{"formula": "hydroxyl-covered β-Ga2O3(010) surface bearing 5.8 terminal and 5.8 bridging OH groups nm⁻²", "case": "reaction O-Sn(iPr)(NMe2)2* + H2O → O-Sn(iPr)(NMe2)(OH)* + HNMe2 (co-reactant's ligand exchange; following O-H* + Sn(iPr)(NMe2)3 → O-Sn(iPr)(NMe2)2* + HNMe2; the grafted Sn is bonded to one O and two OH of the surface), 1.37 nm² surface cell", "xc": "rev-vdW-DF2//r²SCAN+rVV10", "remark": "not checked against measurements; other bonds change too; the reference surface relaxed to a lower form", "reaction energy from separated reactants to separated products [eV]": -0.02, "product desorption energy [eV]": 0.57}
{"formula": "amorphous SiO2 with 4.1 OH/nm²", "case": "band of the O-H stretch of hydrogen-bonded OH bonded to Si (the higher in wavenumber of 2 such; one mode per cell) at the reacting site after the step O-H* + O-Ru(C5H5)* → (O)2Ru* + CpH (earlier: RuCp2 binds at O-H and loses Cp as CpH), cell area 1.5 nm²", "xc": "r²SCAN+rVV10", "remark": "not checked against measurements; one small patch, and a learned potential made the glass; the product may have lower forms", "IR intensity per cell from the dynamic dipole normal to the surface [km/mol]": 2.0}
{"formula": "OH-terminated m-ZrO2(-111) (4.5 bridging OH nm⁻²)", "case": "surface Zr atom (bonded to 6 O, and to O of the adsorbate; 1.2 Å below the adsorbate-free surface's top heavy atom) beside the adsorbed product of the step (O)2Zr(NEtMe)2* + H2O → (O)2Zr(NEtMe)(OH)* + HNEtMe (earlier: Zr(NEtMe)4 binds at O-H and loses NEtMe as HNEtMe, then the grafted group loses NEtMe as HNEtMe to another O-H), adsorbed at an areal density of 0.75/nm²", "xc": "PBEsol ΔSCF on r²SCAN+rVV10 geometries", "remark": "its lab check passed, but had no case like this; the product may have lower forms; less sure for a transition metal in a compound", "Zr 3d5/2 CLS relative to the substrate component [eV]": 0.28}
{"formula": "4H-SiC(0001) surface functionalized with one OH at each top-layer Si site", "case": "surface O atom (bonded to H and Si, and to Al of the adsorbate; donating an H bond to O; 0.1 Å above the adsorbate-free surface's top heavy atom) beside intact adsorbed AlMe3, adsorbed at an areal density of 1.02/nm²", "xc": "PBEsol ΔSCF on r²SCAN+rVV10 geometries", "remark": "its lab check passed, but had no case like this; an idealized termination", "O 1s binding energy (referenced to the vacuum level of the adsorbate-free surface, calibrated to one measured line) [eV]": 537.22}
{"formula": "hydroxyl-covered wurtzite-type ZnO(0001) bearing 5.6 bridge-bonded OH groups per square nanometer", "case": "Si atom (in C4H13N2Si; bonded to H and 2 N, and to O of the surface) of the adsorbed product of the step O-H* + SiH(NMe2)3 → O-SiH(NMe2)2* + HNMe2, adsorbed at an areal density of 0.92/nm²", "xc": "PBEsol ΔSCF on r²SCAN+rVV10 geometries", "remark": "not checked against measurements; the slab has an unscreened polarization field; the product may have lower forms", "Si 2p3/2 core-level shift relative to Si bonded to H and 3 N in gas-phase SiH(NMe2)3 [eV]": -1.58}
{"formula": "hydroxylated MgO(111) (13.1 bridging OH/nm²)", "case": "F atom (bonded to C; accepting an H bond from O; one of 2 alike) of intact adsorbed CF2, adsorbed at an areal density of 1.09/nm²", "xc": "r²SCAN ΔSCF on r²SCAN+rVV10 geometries", "remark": "its lab check passed, but had no case like this; at best metastable, as a reacted form is lower", "F 1s binding energy (referenced to the vacuum level of the adsorbate-free surface, calibrated to one measured line) [eV]": 688.91}
{"formula": "Pd (palladium)", "sg": "No. 225", "case": "F hopping between interstitial positions, at the highest-energy saddle point for 3D diffusion, F coordinated by 4 Pd", "xc": "DFT (r2SCAN)", "remark": "run without spin, though r2SCAN would give the crystal moments", "vibrational quantum of F for the lower of two modes orthogonal to the reaction coordinate (rigid host) [meV]": 24, "higher F vibrational frequency ħω normal to the jump path in a rigid host lattice [meV]": 66}
{"formula": "Ru (ruthenium metal)", "sg": "No. 194", "case": "pair of Cu atoms, each substituting for Ru,, cell with 96 lattice sites, actual separation 2.69 Å, nominal site separation 2.71 Å, 4 mutual host neighbours", "xc": "DFT (r2SCAN)", "remark": "this method missed its lab check on indium's pairs in Cu and Ag", "binding energy (positive for attraction) [eV]": 0.199}
{"formula": "Co diffusion along the Σ5 (210)[001] symmetric tilt grain boundary in fcc Ir", "xc": "DFT (r2SCAN)", "remark": "this method missed its lab check", "E_m of the substitutional Co–Ir vacancy pair along [001] [eV]": 1.59, "E_m of the substitutional Co–Ir vacancy pair along [1-20] [eV]": 1.85, "cobalt interstitial or interstitialcy migration barrier in the [001] direction [eV]": 1.78, "cobalt interstitial or interstitialcy migration barrier in the [1-20] direction [eV]": 2.29}
{"formula": "the reaction HI* → H* + I* on Mo(110) precovered with 1.8 CH2CHCHCH2 per nm²", "case": "1.12 nm² cell", "xc": "rev-vdW-DF2", "remark": "the layer has a lower arrangement that the search missed; the saddle is mainly another motion than the bond's breaking", "I-H separation at the saddle point for the dissociating bond [Å]": 1.78, "ν_imag of the transition state (magnitude, slab frozen) [cm-1]": 40, "q_Bader(ads) at the TS [e]": -0.21, "ΔE_ZPE‡ for the forward reaction [eV]": -0.01}
{"formula": "Al/Ru-terminated RuAl(110) with adsorbed CH2NH2", "xc": "rev-vdW-DF2", "shortest adsorbate-to-substrate C–Ru bond distance [Å]": 2.14, "shortest adsorbate-to-substrate N–Ru bond distance [Å]": 2.18, "d_C–H of the adsorbed species [Å]": 1.10, "d_C–N of the adsorbed species [Å]": 1.48, "d_N–H of the adsorbed species [Å]": 1.02}
{"formula": "a shorted capacitor of wurtzite ZnO (0001) between Ta(110) electrodes", "case": "8 cation planes thick, bcc Ta strained to fit the film, single domain", "xc": "LDA on r²SCAN+rVV10 geometries", "remark": "not checked against measurements; an electrode reconstructed; an interface reacted; a band edge is near the Fermi level in r2SCAN+rVV10, so carriers may spill into the film", "E_z in the film (+z along the out-of-plane polarization) [MV/cm]": 2.8}
{"formula": "cubic gallium(III) phosphide", "case": "complex of a missing Ga atom and Si incorporated on the Ga sublattice, q = 0, S = 1, approx. Cs point group", "xc": "r²SCAN on HSE06 geometries", "combined contribution of all gallium atoms to the net spin magnetisation [electrons]": 0.16, "combined contribution of all phosphorus atoms to the net spin magnetisation [electrons]": 1.84, "combined contribution of all silicon atoms to the net spin magnetisation [electrons]": 0.00}
{"formula": "HfZrO4 (HZO)", "sg": "No. 7", "case": "complex of Y incorporated on the Hf sublattice and F incorporated on the O sublattice, alloy with ordered site occupancies, energetically preferred defect structure taken separately for each charge", "xc": "DFT (r2SCAN)", "remark": "not checked against measurements", "V_rel (q = 0) [Å³]": 6.9, "strain derivative of the formation energy in charge state 0 under tensile biaxial strain in the (001) plane [meV/%]": -116, "slope of defect formation energy vs. axial tensile strain, uniaxial stress in the [100] direction, q = 0 [meV/%]": -39}
{"formula": "Gd-substituted m-phase Hf0.25Zr0.75O2 (P21/c) with a Gd cation fraction of 6.25% and a compensating O-vacancy fraction of 1.56%", "case": "fully relaxed, single Zr23Hf7Gd2O63 SQS", "xc": "hybrid DFT (HSE06)", "remark": "not checked against measurements", "smallest pseudocubic lattice constant [Å]": 5.182, "pseudocubic lattice parameter b_pc, with a_pc ≤ b_pc ≤ c_pc [Å]": 5.205, "long-axis lattice parameter of the pseudocubic cell [Å]": 5.345}
{"formula": "the reaction NiCl2* → NiCl* + Cl* on Al/Ni-terminated NiAl(110) precovered with 22.4 Ni per nm²", "case": "0.94 nm² cell", "xc": "optB88-vdW//rev-vdW-DF2", "remark": "the same calculation in rev-vdW-DF2 missed its lab check on clean surfaces' barriers; the surface itself rearranges; the layer rearranges into a higher form than its reference, and a lower one may exist; an adsorbed state may be short-lived; the saddle has no imaginary mode on a rigid slab; the program warned about an electronic state; the saddle is mainly another motion than the bond's breaking", "activation energy from the adsorbed reactant [eV]": 0.35}
{"formula": "Si(111), with one Br on each top Si atom", "case": "etch step (*Si)3SiBr + H2O(g) → (*Si)3Si(OH) + HBr(g) (H2O replacing Br), 1.15 nm² cell", "xc": "r²SCAN+rVV10", "remark": "its k-points omit Γ, so the gap may be too wide", "position of the slab's highest filled level prior to reaction, with the vacuum level set to zero [eV]": -5.68, "E_LUMO − E_vac of the slab before reaction [eV]": -4.40, "slab HOMO energy vs. vacuum after reaction, with any gas-phase product removed [eV]": -5.65}
{"formula": "Ti-site Sb in amorphous Ru50Ti50", "case": "mean across local environments, one per site", "xc": "DFT (r2SCAN)", "remark": "not checked against measurements; a learned potential made the glass; only 1 site gave a value", "substitution energy relative to bulk Sb and bulk Ti [eV]": 0.62}
{"formula": "Ni2Al3", "sg": "No. 164", "case": "vacancy-mediated Sb diffusion, starting from an Sb_Ni–V_Ni pair, whose minimum-energy arrangement puts Sb on the Al sublattice", "xc": "RPBE on r²SCAN geometries", "remark": "not checked against measurements; an upper bound; activation energies built on it missed their lab check", "barrier to migration parallel to the (001) plane [eV]": 2.46, "upper bound on the 3D migration barrier [eV]": 2.69, "peak energy of the highest impurity–vacancy exchange step, measured from the most strongly bound impurity–vacancy pair [eV]": 2.04}
{"formula": "perovskite BaZrO3 with 1 Sc and 1 Nb both substituting for Zr per 8 formula units", "case": "lowest-energy arrangement found, stress-free, space group C2/m, pseudocubic axes with a ≤ b ≤ c, single domain at 0 K, clamped strain", "xc": "DFT (PBEsol)", "remark": "the same calculation in r2SCAN+rVV10 missed its lab check", "minimum eigenvalue of the total (electronic + ionic) dielectric tensor": 58.0, "median eigenvalue of the static permittivity tensor ε_s": 75.0, "largest eigenvalue of the static dielectric tensor": 85.7}
{"formula": "monoclinic hafnia", "sg": "No. 14", "case": "complex of a H interstitial defect and S incorporated on the O sublattice, O site in a shell of 3 Hf, mean radius 2.08 Å, charge states 0 and -1 with net moments of 1 μB and 0 μB respectively", "xc": "DFT (r2SCAN)", "remark": "one charge is never the lowest (negative U); the host also self-traps holes; such barriers missed their lab check, and real ones can be far lower", "classical hole capture barrier at charge -1 from the configuration coordinate diagram [eV]": 0.22, "activation barrier for capture of a hole at charge -1, Marcus model [eV]": 0.04}
{"formula": "zincblende gallium(III) arsenide", "case": "complex of Si incorporated on the Ga sublattice and Be incorporated on the Ga sublattice, most stable configuration of each charge state", "xc": "hybrid DFT (HSE06)", "V_rel (q = 0) [Å³]": -16.9, "lowest (most negative or least positive) strain derivative of the formation energy among defect orientations, (001) biaxial tension, q = 0 [meV/%]": 87, "(dE_f/dε_∥)_max over orientations, (001) biaxial strain, tension positive, q = 0 [meV/%]": 89, "slope of defect formation energy vs. axial tensile strain, uniaxial stress in the [110] direction, q = 0 [meV/%]": 43}
{"formula": "clean rutile SnO2(110)", "case": "ordered monolayer of the carboxylic acid C13H10O2 (R-COOH → RCOO* + H*, R = biphenyl-4-yl, H* on a surface anion), molecules packed at 3.11 per nm², 2 to a cell", "xc": "rev-vdW-DF2", "remark": "this kind of calculation missed its lab check; sensitive to the slab's thickness", "SAM thickness (uncoated surface's top atom to molecules' top atom, H atoms excluded) [Å]": 8.1}
{"formula": "free-standing (001) slab of polar orthorhombic (Pca21) Hf0.5Zr0.5O2 with 6 cation layers", "case": "polar axis c, Hf and Zr in alternate planes, 1×2 cell, with 2 × (OH⁻ added on the positive face and H⁺ added on the negative face), doped with 1 Ta for Hf and 1 N for O per 53 Å² cell, dopants in the middle layers", "xc": "r²SCAN+rVV10", "remark": "not checked against measurements; sensitive to the arrangement of H; its sign can depend on which middle layer the dopants took", "Δ[E_vac(+P face) − E_vac(−P face)] on doping [eV]": -0.06}
{"formula": "diamond (Fd-3m) with Tl_C defects at a concentration of 2.8×10²¹ cm⁻³ (site fraction 1.56%)", "case": "periodic charge-neutral doping, pristine r2SCAN lattice constants, SOC not included", "xc": "LAK on r²SCAN geometries", "remark": "not checked against measurements", "unfolded valence-band dispersion velocity relative to the undoped valence band, at the energy where one hole per dopant would be accommodated": 0.79, "percentage of spectral weight left in the unfolded valence band at the level reached if each dopant contributed one hole [%]": 62, "valence-band weight on Tl at the depth one hole per dopant would empty the band to [%]": 2.7, "undoped valence-band weight on the to-be-substituted atom at E_F for a hole density equal to the dopant density [%]": 1.6}
{"formula": "[WCl2(OH)2(H2O)2](aq)", "case": "octahedral, S = 1", "xc": "B3LYP-D4/C-PCM with 12 explicit outer waters", "average W–Cl bond length [Å]": 2.452, "average W–O(hydroxide) bond length [Å]": 1.940, "W–water bond distance (avg.) [Å]": 2.159, "count of donated hydrogen bonds to outer-sphere water": 4, "count of accepted hydrogen bonds from outer-sphere water": 2}
{"formula": "a regular Si-Si bond with added S near the interface of SiO2 on Si(001)", "case": "0.2 Å into the amorphous SiO2 from interface 2", "xc": "HISS", "remark": "one site in one model; includes a wider rearrangement of the stack; not checked against measurements", "detachment energy of sulfur as a free atom, with the charge state staying at 0 [eV]": 2.21, "E_b vs. free S atom (E_F = E_V of Si, positive if bound) [eV]": 2.21, "BE relative to gas-phase atomic S (E_F = (E_C + E_V)/2 of Si, positive = favorable binding) [eV]": 2.21, "binding energy referenced to a single S atom in vacuum (n-type limit with E_F at the Si CBM, positive for exothermic binding) [eV]": 2.21}
{"formula": "clean Rh(111)", "case": "Cl atom (bonded to 3 Rh of the surface) of reacted SiHCl3 (split into Cl2Si (on Rh), H (on Rh) and Cl (on Rh)), adsorbed at an areal density of 1.01/nm²", "xc": "r²SCAN on r²SCAN+rVV10 geometries", "remark": "other products may be lower", "ground-state partial charge on Cl from Bader analysis [e]": -0.40, "Q_Bader of Cl (final state, incl. core-hole charge) [e]": -0.01, "increase in the adsorbate's Bader electron population with the core hole (an overestimate of the charge transfer)": 0.66}
{"formula": "a shorted capacitor of wurtzite Al0.67Sc0.33N (0001) between Ti-ended TiN(111) electrodes", "case": "8 cation planes thick, ordered alloy with zigzag chains of the rarer cation, rock-salt TiN strained to fit the film, abrupt single-domain model, polarized from bottom to top, with one added N atom in the layer of cation plane 7 from the bottom, one per 55 Å², neutral cell, planes counted from the interface that the polarization points away from", "xc": "r²SCAN+rVV10", "remark": "not checked against measurements; the electrode is strained by up to 5.6%; the defect may be spread over several sites", "defect-induced band shift in cation layer 7 with respect to the Fermi level [eV]": -0.54, "defect-induced band shift in cation layer 8 with respect to the Fermi level [eV]": -0.48}
{"formula": "reaction CO* → C* + O* on Si-terminated TaSi2(10-12) precovered with 5.9 O per nm²", "case": "surface cell area 1.53 nm²", "xc": "optB88-vdW//rev-vdW-DF2", "remark": "the same calculation in rev-vdW-DF2 missed its lab check on clean surfaces' barriers; the barrier may be too high, as the path starts above the reactants' lowest state; the surface itself rearranges", "transition-state energy relative to that on the clean surface, both referenced to the gas phase [eV]": 0.29}
{"formula": "wurtzite aluminum nitride", "case": "complex of Ga incorporated on the Al sublattice and B incorporated on the Al sublattice, charge +1, spin 1/2, about C1 symmetry, nucleus: Ga with 4 N at 1.93 to 2.04 Å, part of the defect, 3.74 Å from the atom with the most spin", "xc": "PBEsol on HSE06 geometries", "nuclear quadrupole coupling constant (NQCC) of gallium-69 [MHz]": 15.7, "local spin population from Voronoi analysis [electrons]": 0.000}
{"formula": "A-type lanthana", "case": "vanadium incorporated on the La sublattice, μ_tot(q = -1) = 3 μB, μ_tot(q = -2) = 4 μB, q = -1 in a metastable atomic configuration", "xc": "hybrid DFT (HSE06)", "remark": "it has rearranged away from the named sites; the host also self-traps holes; such energies were too low in their lab check", "vertical transition energy for radiative hole capture, initial charge state -2 [eV]": 3.47}